DFT results

| Formula | Space group | System | Functional | Remark | Result |
|---|---|---|---|---|---|
| 4H-SiC (P63mc) with a substitutional S concentration of 1.3×10²¹/cm³ (2.78% of Si lattice sites) | - | dopants neutral and periodically repeated, site with 4 C nearest neighbours (hexagonal), cell held at the undoped r2SCAN lattice, Wyckoff site symmetry m, SOC off | HSE06 on r2SCAN geometries | not checked against measurements; another form is close in energy, and other methods may prefer it | conduction band velocity renormalization v/v_undoped at the nominal Fermi level for one electron per dopant (corrected for Brillouin-zone folding) 0.98; spectral weight of the unfolded conduction band at the level corresponding to one electron per dopant 74 %; S-derived fraction of the conduction band (CB) at the nominal Fermi level for one electron per impurity 3.7 %; site-projected conduction-band weight (replaced atom, before doping, at the level reached with one electron per dopant) 1.9 % |
| amorphous organosilica (SiCOH) with a quarter of its siloxane linkages replaced by Si-CH2-Si (represented by Si32C16O48H32) | - | reaction Si-C + H2S → Si-SH + H-C of one molecule with one Si-C bond, a single typical 1.86 Å bond between the attacked Si (bound to 2 O, 2 C) and the leaving C (bound to 2 H, 2 Si, angles to the bond 107°, 110°, 115°) | PBE0-D3(BJ) on r2SCAN+rVV10 geometries | the glass is a bond-switching model | computed band gap at Γ of the host cell before the molecule is added 7.13 eV; computed Eg (supercell, Γ, pre-reaction complex) 6.80 eV; computed transition-state band gap at Γ 5.00 eV; computed supercell band gap at Γ in the product state 6.77 eV |
| HfZrO4 | Pc | C on O's site next to W on Hf's site, polar orthorhombic phase, Hf and Zr in alternate (001) planes, charge +1, spin 1/2, on the O site with 2 Hf and 1 Zr at a mean 2.11 Å, about C1 symmetry, nucleus: W with 1 C at 1.85 Å and 6 O at 1.99 to 2.28 Å, part of the defect, 1.85 Å from the atom with the most spin | HSE06 | transition-metal guests' couplings missed their lab check; this charge is never the stable one; much of the isotropic part may be the PAW potential's error; the PAW potential made test molecules' isotropic parts too large; the orbital term is left out, and may be large; the isotropic part lacks core polarization; in a test radical the isotropic part was over 25% off the all-electron value | tungsten-183 principal hyperfine parameter of least magnitude -31.2 MHz; intermediate-magnitude principal value of A(¹⁸³W) -41.7 MHz; largest-magnitude principal value of the ¹⁸³W hyperfine tensor -64.0 MHz |
| CoSi2 (cobalt disilicide) | #225 | vacancy-mediated nickel diffusion, starting from Ni_Si + V_Si, lowest-energy pair with Ni moved to the Co site | optB86b-vdW on r2SCAN geometries | not checked against measurements; an upper bound; a lower path may be missing; activation energies built on it missed their lab check | activation energy for migration in three dimensions 1.75 eV; energy of the highest solute–vacancy exchange transition state above the lowest-energy solute–vacancy pair 1.18 eV |
| the reaction HCOOH* → HCOO* + H* on Ir(111) precovered with 1.9 hfac per nm² | - | 1.61 nm² cell, hfac: hexafluoroacetylacetonate | harmonic transition-state theory on r2SCAN+rVV10//rev-vdW-DF2 | the same calculation in rev-vdW-DF2 missed its lab check on clean surfaces' barriers; any barrier to entering the layer is left out | log10 of the reactive sticking coefficient at 300 °C, neglecting site blocking by the layer 0.0 |
| the transition state of the gas-phase silylation Ir(cod)Cp + SiH4 → Ir(SiH3)(cod) + CpH | - | singlet path, step 1 of 2; cod: 1,5-cyclooctadiene | ωB97X-D3(BJ) | - | imaginary frequency ν‡ (absolute value) 169 cm^-1; sum of Hirshfeld atomic charges Σq over the fragment from reactant 1 0.03 e |
| elementary step MoOCl4* → MoOCl3* + Cl* on the Si termination of tetragonal MoSi2(112) at 5.6 nm⁻² I precoverage | - | lateral cell area: 1.24 nm² | rev-vdW-DF2 | this method missed its lab check on clean surfaces' barriers; the surface itself rearranges; the layer rearranges into a higher form than its reference, and a lower one may exist; the search may have missed a lower arrangement of the layer; it binds differently on the clean surface | change in transition-state energy from the clean surface, with both energies relative to the gas 1.64 eV |
| single bismuth atom on the (100) face of gold | - | - | transition-state theory on r2SCAN+rVV10 | this method missed its lab check on barriers | hopping rate per path in the easiest direction at 25 °C 0.011 s⁻¹; hopping rate per path in the easiest direction at 100 °C 7.6 s⁻¹; hopping rate per path in the easiest direction at 250 °C 14000 s⁻¹; hopping rate per path in the easiest direction at 400 °C 850000 s⁻¹ |
| wurtzite GaN | P63mc | As on N's site next to B on Ga's site, charge +2, C1 symmetry, local vibrational mode: the 3rd highest of 8, mostly of atoms other than the defect's B | r2SCAN | may lie within the host's longitudinal optical band | mode kinetic energy fraction on N at 1.53 Å from the defect's B 0.31; mode kinetic energy fraction on N at 1.54 Å from the defect's B 0.30; mode kinetic energy fraction on N at 1.55 Å from the defect's B 0.20; mode kinetic energy fraction on the defect B 0.08 |
| low-cristobalite SiO2 (101) facet terminated by single silanols at 4.9/nm² | - | Ni atom (in H3N2Ni; bonded to 2 N, and to 2 O of the surface) of the adsorbed product of the step O-Ni(acac)* + N2H4 → O-Ni(NHNH2)* + Hacac (earlier: Ni(acac)2 binds at O-H and loses acac as Hacac), adsorption density 0.61 nm⁻² | PBEsol ΔSCF on r2SCAN+rVV10 geometries | its lab check passed, but had no case like this; its calibration, in a metal, may not carry over; the product may have lower forms; less sure, as electrons probably drifted into a level that the hole pulls down; functionals disagree widely; less sure for a transition metal in a compound | binding energy Eb of the nickel 2p3/2 level with respect to the vacuum level of the surface without adsorbates (calibrated to one measured line) 859.83 eV |
| sapphire (aluminum oxide) | - | rhodium on the aluminum site (RhAl), charge -1, spin 1/2, about C1 symmetry, nucleus: O with 3 Al at 1.81 to 1.94 Å and 1 Rh at 2.03 Å, 2.03 Å from the atom with the most spin, mean of 2 alike | r2SCAN on HSE06 geometries | - | ¹⁷O quadrupole coupling constant 2.68 MHz; spin density integrated over the atom's Voronoi cell 0.006 electrons |
| GaSb (gallium antimonide) | #216 | gallium vacancy in the antimony core of the 90° Shockley partial, Burgers vector 1/6⟨112⟩, line along ⟨110⟩, glide plane (111), core structure: glide set, with the double-period reconstruction, one defect per 17.3 Å of line | dielectric-dependent r2SCAN hybrid on r2SCAN geometries | the same calculation in r2SCAN missed its lab check in Si; includes the potential of a charged line, which depends on the cell; an electronic state is unsure | defect–dislocation binding energy for q = -3, positive for attraction 1.60 eV |
| the reaction RuCp2* → Ru(cyclo[CCHCHCHCH])(Cp)* + H* on Ru(0001) precovered with 7.5 CO per nm² | - | 1.59 nm² cell | rev-vdW-DF2 | this method missed its lab check on clean surfaces' barriers; any barrier to entering the layer is left out | transition-state level on the energy profile, with the gas-phase reactant as zero -1.13 eV |
| amorphous In-Zn-O with In:Zn = 1:2 | - | O atom (bonded to 1 In and 3 Zn; 3.50 Å from the defect) at an O vacancy holding one H (charge -1; as H on metal; the missing O was bonded to 4 Zn; nearest metals Zn at 1.6 Å, Zn at 1.6 Å, Zn at 1.8 Å, Zn at 2.1 Å and Zn at 3.3 Å) | r2SCAN | not checked against measurements; a learned potential made the glass; it may ionize in a larger cell; metals trap two of the electrons, and in HSE06 such forms are almost never as stable as charge +1; without the cell's charged background, about 0.2 eV higher per unit of positive charge; with the core hole its sign may differ | initial-state O 1s core-level shift (CLS) from the mean O binding energy in the defect-free film 0.16 eV; O 1s binding energy shift in the initial-state approximation, relative to the same atom without the defect -0.05 eV |
| anatase-based superlattice with TiO2 and HfO2 layers parallel to the (001) plane | - | cation planes per layer: 2 and 1 alternating, stress: 0, space group: C2/c, axes: ideal anatase cell, a ≤ b | PBEsol on r2SCAN+rVV10 geometries | not checked against measurements | average a-axis dynamical effective charge of titanium 6.20 e; average Born dynamical charge of Ti along b 6.20 e; average dynamical effective charge of titanium in the c direction 5.19 e; average a-axis dynamical effective charge of hafnium 5.13 e; average Born dynamical charge of Hf along b 5.13 e; average dynamical effective charge of hafnium in the c direction 5.65 e |
| SiO2 on Si0.75Ge0.25(001) strained to Si | - | Si dangling bond (backed by two Si and one Ge, a model of the Pb1 centre) near the interface, 1.0 Å into the Si0.75Ge0.25 from interface 1, total charge 0, reaction: Si-Cl + H2O → Si-OH + HCl | RPBE | one path at one site in one model; an end point may not be fully relaxed; not checked against measurements | energy of the reaction's starting structure, taking the isolated uncharged passivated site plus H2O in vacuum as zero 0.14 eV; transition-state energy ETS referenced to the isolated neutral passivated dangling bond and H2O(g) 1.56 eV; final-state energy relative to the isolated neutral passivated site and gas-phase H2O 0.85 eV |
| reaction [TiO(OH)4]²⁻ + C4H6O5 ⇌ [Ti(C4H3O5)(OH)3]²⁻ + 2 H2O in aqueous solution | - | ligand, in any protonation state: L-malate | ωB97M-V/C-PCM//B3LYP-D4 with no outer waters | not checked against measurements, and ωB97M-V/SMD's mean absolute error on binding constants is 9.3 log units | log10(Keq) at T = 25 °C 29.4 |
| bare r-TiO2(110) (rutile phase) | - | F atom (in C5HF6O2; bonded to C; one of 6 alike) of reacted hexafluoroacetylacetone (enol) (split into C5HF6O2 (on Ti) and H (on O)), adsorption density 0.87 nm⁻² | HSE06 ΔSCF on r2SCAN+rVV10 geometries | its lab check passed, but had no case like this; other products may be lower | binding energy Eb of the fluorine 1s level with respect to the vacuum level of the surface without adsorbates (calibrated to one measured line) 693.72 eV |
| the gas-phase dissociative ionization e⁻ + InCl2(iPr-amd) → InCl(iPr-amd) + Cl⁺ + 2 e⁻ | - | iPr-amd: N,N'-diisopropylacetamidinato | r2SCAN-D4//ωB97X-D3(BJ) | not checked against measurements | reaction threshold energy from thermochemistry at 0 K 17.04 eV |
| reaction Si3H8* + F* → SiH3SiH2SiH2* + HF* on Si-terminated PtSi(011) (axes b < a < c) precovered with 5.1 F per nm² | - | lateral cell area: 1.58 nm² | RPBE//rev-vdW-DF2 | not checked against measurements; it may split as it lands; the surface itself rearranges | reaction energy at infinite separation of the adsorbed species 0.50 eV |
| amorphous Ga-Zn-O with Ga:Zn = 1:1 | - | O atom (bonded to 1 Ga and 3 Zn; 3.60 Å from the defect) at an O vacancy holding one H (charge -1; as H on metal; the missing O was bonded to 2 Ga and 1 Zn; nearest metals Ga at 1.8 Å, Ga at 1.8 Å, Zn at 2.4 Å, Zn at 3.0 Å and Zn at 3.3 Å) | HSE06 on r2SCAN geometries | such values missed their lab check; a learned potential made the glass; metals trap two of the electrons | ¹⁷O quadrupolar coupling constant C_Q -3.17 MHz |
| acetylacetone (enol) adsorbed on bare 4H-SiC(11-20) | - | molecular adsorption, coverage 0.93 nm⁻² | r2SCAN+rVV10 | at best metastable, as a reacted form is lower in r2SCAN+rVV10 | net Bader charge of the adsorbate -1.36 e; vacuum-level change caused by the adsorbate -0.36 eV |
| hydrogen-passivated Si(100)-2×1 surface with one hydrogen atom on each dimer atom | - | etch step (*Si)2(*SiH)SiH + F2(g) → (*Si)2SiHF + *SiHF (F2 breaking the Si-Si dimer bond; doped with As; As in place of a subsurface Si, two bonds from the site), 1.18 nm² slab model | r2SCAN+rVV10 | a state is metallic, and so sensitive to the k-mesh; for very heavy doping, and the dopant's effect is uncertain by about 0.1 eV | ΔZPE of reaction, from isolated reactants to product 0.09 eV |
| Ni3Si | Pm-3m | K migration by the vacancy mechanism, on Ni's site, paired with a vacancy of Ni | RPBE on r2SCAN geometries | not checked against measurements; activation energies built on it missed their lab check | activation energy for migration in three dimensions 2.04 eV; energy of the highest solute–vacancy exchange transition state above the lowest-energy solute–vacancy pair 2.04 eV |